Calculated properties

[HSE06 hybrid DFT] Al₂Fe₅ [R-3m, No. 166]: electronic DOS in a window of about ±0.2 eV centered on the Fermi energy = 0.248 states/eV per atom, spin polarization near the Fermi level = -5.70 %, highest spin moment of any atom = 3.109 μ_B
[r2SCAN meta-GGA] CaZn2Si [R-3m]: electronic DOS in a window of about ±0.2 eV centered on the Fermi energy = 0.408 states/eV per atom, average Fermi velocity = 6.607 10⁵ m/s, direction-averaged Drude plasma frequency = 5.258 eV, ab-plane unscreened plasma frequency = 5.413 eV, unscreened plasma frequency along c = 4.934 eV, product of resistivity and electron mean free path, averaged over directions = 13.39 10⁻¹⁶ Ω m²
[rSCAN] Rh5Pd [P4/mmm]: electronic DOS in a window of about ±0.2 eV centered on the Fermi energy = 1.427 states/eV per atom
[HSE06 hybrid DFT] PdBaSiGe₂ [I4mm, No. 107], +2% biaxial strain in the (100) plane: electronic DOS in a window of about ±0.2 eV centered on the Fermi energy = 0.322 states/eV per atom, energy difference ΔE with respect to the unstrained lattice = 6.113 meV/atom, average in-plane normal stress (+ tensile, − compressive) = 2.328 GPa